Calculated properties

## (010) orthorhombic Th5Cu6 surface (space group Cmmm)
r2SCAN results
surface energy: 1.11 J m⁻²

## Au2Al (space group Pnma), (110) surface
r2SCAN results
surface energy: 0.91 J m⁻²

## (210) tetragonal ScZr2Sb surface (space group P42/mmc)
PBEsol results
surface energy: 1.55 J m⁻²

## La5Sb4Te (space group Immm), (105) surface
r2SCAN results
surface energy: 0.53 J m⁻²

## (010) monoclinic Cu2CdGeTe3S surface (space group Cm)
r2SCAN results
surface energy: 0.46 J m⁻²

## (001) tetragonal ordered CdTe0.2S0.8 surface (space group I-4m2)
r2SCAN+rVV10 results
surface energy: 0.58 J m⁻²

## (112) monoclinic Zr2NiGe2 surface (space group C2/m), spin-restricted
r2SCAN results
surface energy: 1.85 J m⁻²

## (10-11) rhombohedral Ca3CoMnO6 surface (space group R-3c)
r2SCAN results
surface energy: 1.34 J m⁻²

## Zr3PbC (space group Cmcm), (130) surface
r2SCAN+rVV10 results
surface energy: 1.79 J m⁻²

## NiCuAl (space group P-3m1), (10-10) surface, no spin
r2SCAN results
surface energy: 1.93 J m⁻²

## (110) tetragonal Sr2Ca2P2O surface (space group I4/mmm)
r2SCAN+rVV10 results
surface energy: 0.91 J m⁻²

## LiSnBr3 (space group R3c), (11-20) surface
r2SCAN+rVV10 results
surface energy: 0.23 J m⁻²